HSE06@PBE predicts that the (010) surface of AlGa5As6 in Cm (12.2 Å film) has a computed E_gap of 1.57 eV.
DFT (PBE) gives CSi4Sn in No. 1 (remark: doubtful: it includes the strain energy of another functional's geometry) a mixing enthalpy with respect to Cm SnSi2 and Cm CSi2 of 50.01 meV/atom.
DFT (PBE) gives a vanadium substitutional on Te in CsLiO4Te in No. 82 (1 out of 4) an a of 6.020 angstrom, a unit cell dimension c of 8.182 angstrom, a mean dopant–neighbour distance over the 4 closest atoms of 1.725 angstrom and a relative change in volume per atom of -0.796 %.
PBE0@PBE gives Bi3S2SbTe4 in No. 8 a computed E_gap of 1.19 eV.
DFT (r2SCAN) predicts that Al3GaTiZr3 in No. 6 has a computed E_gap of 0.00 eV.
DFT (PBEsol) gives a (10-10) slab of CuScSi (ca. 11 Å thick, in the ordered crystal's own setting, outermost Sc sites occupied by Mg) a computed E_gap of 0.00 eV.
DFT-LDA gives a (101) film of CoSn2 (about 8 Å thick) an average DOS within approximately ±0.2 eV of the Fermi level of 0.705 states/eV per atom.
DFT-LDA predicts that a (100)-oriented surface of PdSi2Ti in No. 31 (3.9 Å thin film) (remark: doubtful: it includes the strain energy of another functional's geometry) has an E_surf of 1.58 J/m2.
DFT (PBEsol) gives B4N2AsP in P1 an average DOS within approximately ±0.4 eV of the Fermi level of 0.150 states/eV per atom.
DFT-LDA gives a (010)-oriented surface of Ge2PdPt in No. 11 (5.5 Å thin film) a computed E_gap of 0.00 eV.
DFT (PBEsol) predicts that a (110)-oriented surface of Ag2CdMg in No. 225 (9.3 Å thin film) (remark: doubtful) has an average DOS within approximately ±0.2 eV of the Fermi level of 0.370 states/eV per atom.
DFT (PBE) gives Hf substituting for Nb in ferroelectric LiNbO3 in R3c (1 in 8) an a of 5.200 angstrom, a unit cell dimension c of 14.06 angstrom, a mean dopant–neighbour distance over the 3 closest atoms of 2.039 angstrom and a relative change in volume per atom of 0.999 %.